Computed values

According to r²SCAN, the V_Ga^{×} defect in SC16 gallium monoarsenide (32-atom cell, Ga-rich) (remark: doubtful: it includes the strain energy of another functional's geometry) has an E_form of 2.59 eV. At the r²SCAN level, a neutral Se interstitial in Cu2SeTe (space group Pmm2) (32-atom cell, from the pure elements) (remark: doubtful: it includes the strain energy of another functional's geometry) shows an E_form of 2.02 eV. At the PBE+D3(BJ) level, the V_Se^{×} defect (site 6 of 6) in MoSe3TeW (space group P3m1) (36-atom cell, from the pure elements) shows an E_form of 3.24 eV. According to GGA-PBE, a neutral vanadium-on-Si antisite defect in A15 trivanadium silicide (space group Pm-3n) (32-atom cell, Si-rich) has an E_form of 2.21 eV.